Computed values

Formula  Symmetry  System  Functional  Remark  Result
α-cristobalite SiO2(101) with 4.9 single silanols per nm²  -  N atom (in C4H13N2Zr; bonded to 2 C and Zr; one of 2 alike) of the adsorbed product of the step O-Zr(NMe2)3* → O-ZrH(NMe2)2* + MeN=CH2 (earlier: Zr(NMe2)4 binds at O-H and loses NMe2 as HNMe2), coverage 0.61 per nm²  PBEsol ΔSCF on r2SCAN+rVV10 geometries  not checked against measurements; the product may have lower forms  binding-energy shift of the N 1s photoelectron peak relative to the N site bonded to 2 C and Zr in the gas-phase TDMAZ precursor 0.20 eV
clean (10-10) surface of AlN  -  N atom (in C4H12NSi; bonded to 2 C and Si, and to Al of the surface) of reacted SiMe3(NMe2) (split into C4H12NSi (on Al and N) and CH3 (on Al)), adsorbed at an areal density of 1.08/nm²  r2SCAN ΔSCF on r2SCAN+rVV10 geometries  not checked against measurements; other products may be lower  N 1s CLS (reference: N bonded to 2 C and 1 Si in gaseous TMSDMA) 1.04 eV; initial-state component of the N 1s chemical shift with respect to N with one Si and 2 C neighbours in N,N-dimethyltrimethylsilylamine vapour 2.41 eV; core-hole screening contribution to the N 1s BE shift with respect to N bonded to 2 C and one Si in the free Me3SiNMe2 molecule -1.37 eV
pristine p(2×2)-reconstructed Si(100) with buckled dimers  -  N atom (bonded to 2 C and Si, and to Si of the surface; one of 2 alike) of intact adsorbed SiH2(NMe2)2, adsorbed at an areal density of 0.85/nm²  r2SCAN ΔSCF on r2SCAN+rVV10 geometries  not checked against measurements; partly dissociated, with a bond stretched by over 18%  core-level N 1s binding-energy shift (relative to N bonded to 2 C and Si in gaseous SiH2(NMe2)2) 0.39 eV; initial-state part of the N 1s shift (relative to N bonded to 2 C and Si in gaseous SiH2(NMe2)2) 2.71 eV; final-state (screening) part of the N 1s shift (relative to N bonded to 2 C and Si in gaseous SiH2(NMe2)2) -2.32 eV
2H-tungsten diselenide  -  complex formed by N at the Se position and a missing Se atom, 2H polytype, at the measured lattice, charge +1, atom: N with 3 W at 1.95 Å, part of the defect  PBEsol ΔSCF on r2SCAN geometries  such values missed their lab check  ΔEB(N 1s) relative to N_Se (q = -1) 2.10 eV
clean m-HfO₂(-111)  -  N atom (in H6NSi2; bonded to 2 Si, and to Hf of the surface) of reacted trisilylamine (split into SiH3 (on O) and H6NSi2 (on Hf)), adsorbed at an areal density of 0.76/nm²  r2SCAN ΔSCF on r2SCAN+rVV10 geometries  not checked against measurements; other products may be lower  ΔBE(N 1s) vs. gas-phase SiH₃(NSi₂H₆) (reference N bonded to 3 Si) -1.96 eV; initial-state N 1s chemical shift referenced to N bonded to 3 Si atoms in the free SiH₃(NSi₂H₆) molecule -0.41 eV; N 1s core-level shift minus its initial-state part, relative to N bonded to 3 Si in gas-phase SiH₃(NSi₂H₆) -1.55 eV
β-Si₃N₄(0001) (6.0 NH₂/nm², 6.0 NH/nm²)  -  N atom (in C7H13N2Zr; bonded to 2 H and Zr; donating an H bond to N) of the adsorbed product of the step N-Zr(C5H5)(NMe2)2* + NH3 → N-Zr(C5H5)(NH2)(NMe2)* + HNMe2 (earlier: ZrCp(NMe2)3 binds at N-H and loses NMe2 as HNMe2), adsorbed at an areal density of 0.67/nm²  HSE06 ΔSCF on r2SCAN+rVV10 geometries  not checked against measurements; the product may have lower forms  ΔBE(N 1s) vs. gas-phase NH₃ (reference N bonded to 3 H) -4.22 eV
amorphous Al2O3 between TaN(001) electrodes with 4.8 more O per nm²  -  N atom (bonded to 5 Ta at 2.07 to 2.34 Å; 2.3 Å from the defect's centre; 4.0 Å into the electrode from the electrode's outer plane) at interstitial O (3.3 Å into the electrode from the electrode's outer plane) in a stack  r2SCAN ΔSCF  atoms' shifts narrowly missed their lab check; one small model of the interface; the stack has a lower, rebuilt form; includes a wider rearrangement of the stack  N 1s chemical shift relative to the same atom in the absence of the defect -1.09 eV
pseudomorphic Al0.5Ga0.5N on GaN(0001)  -  N atom (bonded to 2 Al at 1.91 Å and 2 Ga at 1.96 to 1.97 Å; 6.1 Å into the Al0.5Ga0.5N from the interface at the Ga face (0001) of GaN) in a stack  PBEsol ΔSCF on HSE06 geometries  atoms' shifts narrowly missed their lab check; one small model of the interface; the alloy is an ordered stand-in; includes this model's interface dipole  N 1s core-electron binding energy shift (ΔCEBE), with the GaN interior average set to zero -0.09 eV; N 1s core-level shift in the initial-state approximation, referenced to the mean line inside the GaN -0.35 eV; electronic relaxation contribution to the N 1s BE shift from the average over interior nitrogen atoms of the GaN 0.26 eV
clean (110) surface of GaAs  -  N atom (bonded to 2 C, and to Ga of the surface) of intact adsorbed pyridine, adsorbed at an areal density of 0.74/nm²  r2SCAN ΔSCF on r2SCAN+rVV10 geometries  not checked against measurements; less sure, as electrons probably drifted into a level that the hole pulls down  core-level N 1s binding-energy shift (relative to N bonded to 2 C in gaseous pyridine) 0.23 eV; final-state (screening) part of the N 1s shift (relative to N bonded to 2 C in gaseous pyridine) -2.43 eV
clean (110) surface of NiAl  -  N atom (bonded to O, and to 2 Ni and Al of the surface) of intact adsorbed NO, adsorbed at an areal density of 1.08/nm²  r2SCAN ΔSCF on r2SCAN+rVV10 geometries  not checked against measurements  N 1s CLS relative to N coordinated to 3 H in an isolated NH₃ molecule, with the pre-adsorption surface work function added -2.24 eV; N 1s BE shift due to initial-state effects, relative to N with bonds to 3 H in NH₃ vapor, with the adsorbate-free surface's WF added 3.39 eV; screening contribution to the N 1s binding energy shift with respect to N bound to 3 H in gaseous NH₃, with the work function of the adsorbate-free surface added -5.63 eV
Ru(0001), with a full layer of H in fcc hollows  -  N atom (in C2H7N, which has no bond to the surface; bonded to H and 2 C) of reacted Sn(NMe2)4 (split into C6H18N3Sn (on Ru) and C2H7N (with H from the slab, with no bond to the surface)), coverage 0.99 per nm²  PBEsol ΔSCF on r2SCAN+rVV10 geometries  not checked against measurements; other products may be lower; a charge-transfer final state, so the main line may lie higher  work-function-corrected N 1s binding energy shift (adsorbate-free surface Φ added) from N bonded to 2 C and Sn in tetrakis(dimethylamido)tin(IV) vapour 0.29 eV
anatase (titanium dioxide)  -  complex formed by F at the O position and N at the O position, charge 0, atom: N with 3 Ti at 1.89 to 1.92 Å, part of the defect  PBEsol ΔSCF on r2SCAN geometries  such values missed their lab check  ΔEB(N 1s) relative to N_O (q = -1) 0.10 eV
amorphous Al₂O₃ surface at a coverage of 7.2 OH per nm²  -  N atom (bonded to 2 H and N, and to Al of the surface) of intact adsorbed N2H4, adsorbed at an areal density of 0.90/nm²  r2SCAN ΔSCF on r2SCAN+rVV10 geometries  not checked against measurements; one small patch, and a learned potential made the glass; the surface is metastable, as it has a lower form  N 1s binding energy minus that of N bonded to 2 H and N in gaseous N₂H₄ 1.11 eV; initial-state N 1s binding energy shift with respect to N bound to 2 H and another N in gaseous N₂H₄ 2.38 eV; relaxation contribution to the N 1s chemical shift, referenced to nitrogen bonded to 2 H and one N in the free N₂H₄ molecule -1.27 eV
boron nitride  F-43m  O at the N position, charge +1, atom: N with 4 B at 1.53 to 1.58 Å, 2.5 Å from the defect  PBEsol ΔSCF on r2SCAN geometries  such values missed their lab check  N 1s XPS chemical shift relative to the defect-free host 0.81 eV
sinoite (disilicon dinitride oxide)  -  complex formed by Al at the Si position and a missing O atom, charge -1, atom: N with 2 Si at 1.69 Å and 1 Al at 1.85 Å, 1.9 Å from the defect  HSE06 ΔSCF on r2SCAN geometries  such values missed their lab check  N 1s XPS chemical shift relative to the defect-free host -1.58 eV
clean (110) surface of RuAl  -  N atom (bonded to 2 C and Sn, and to Ru of the surface; one of 2 alike) of intact adsorbed Sn(NMe2)4, adsorbed at an areal density of 1.00/nm²  r2SCAN ΔSCF on r2SCAN+rVV10 geometries  not checked against measurements; partly dissociated, with a bond stretched by over 18%; at best metastable, as a reacted form is lower  work-function-corrected N 1s binding energy shift (adsorbate-free surface Φ added) from N bonded to 2 C and Sn in tetrakis(dimethylamido)tin(IV) vapour -0.86 eV; nitrogen 1s binding-energy shift due to initial-state effects, relative to N bonded to 2 C and Sn in an isolated TDMASn molecule, aligned to vacuum by adding the adsorbate-free slab's work function 1.75 eV; final-state (screening) part of the N 1s shift (relative to N bonded to 2 C and Sn in gaseous Sn(NMe2)4, after adding the adsorbate-free surface's work function) -2.61 eV
clean Cu(111)  -  N atom (bonded to 2 C and Si, and to Cu of the surface; one of 2 alike) of intact adsorbed SiMe2(NMe2)2, adsorbed at an areal density of 1.14/nm²  RPBE ΔSCF on r2SCAN+rVV10 geometries  not checked against measurements; the hole is probably overscreened in this small cell  ΔBE(N 1s) vs. N bonded to 2 C and Si in Me2Si(NMe2)2(g) after adding Φ of the adsorbate-free surface 0.43 eV
Si3N4 on GaN(1-100)  -  N atom (bonded to 3 Si at 1.76 to 1.80 Å; 1.8 Å into the amorphous Si3N4 from the interface) in a stack  r2SCAN ΔSCF on HSE06 geometries  atoms' shifts narrowly missed their lab check; one small model of the interface; includes this model's interface dipole  N 1s core-electron binding energy shift (ΔCEBE), with the GaN interior average set to zero -0.38 eV
clean (100) surface of TiN  -  N atom (bonded to 2 C and Zr, and to Ti of the surface; one of 3 alike) of intact adsorbed Zr(NMe2)4, adsorbed at an areal density of 0.86/nm²  RPBE ΔSCF on r2SCAN+rVV10 geometries  not checked against measurements; the hole is probably overscreened in this small cell  shift in nitrogen 1s binding energy from that of nitrogen bonded to 2 C and Zr in gaseous tetrakis(dimethylamino)zirconium, after addition of the adsorbate-free surface's work function -1.09 eV
gallium nitride  -  P at the Ga position, charge +2, atom: N with 1 P at 1.69 Å and 3 Ga at 2.07 to 2.08 Å, 1.7 Å from the defect  HSE06 ΔSCF on r2SCAN geometries  such values missed their lab check  N 1s XPS chemical shift relative to the defect-free host 1.83 eV
bare TiSi₂ (001) substrate (C54 phase)  -  N atom (bonded to N, and to Si and 2 Ti of the surface; one of 2 alike) of intact adsorbed N2, adsorbed at an areal density of 0.64/nm²  r2SCAN ΔSCF on r2SCAN+rVV10 geometries  not checked against measurements; the thin slab distorts; the surface is metastable, as it has a lower form; a bond of the surface opens  change in N 1s binding energy from that of N bonded to N in N₂ vapour, after adding the surface's pre-adsorption work function -8.03 eV; initial-state N 1s CLS vs N bonded to N in N₂(g), with the adsorbate-free surface work function Φ added -1.87 eV; final-state term of the N 1s CLS (ref. N bound to N in gas-phase N₂, adsorbate-free surface WF added) -6.16 eV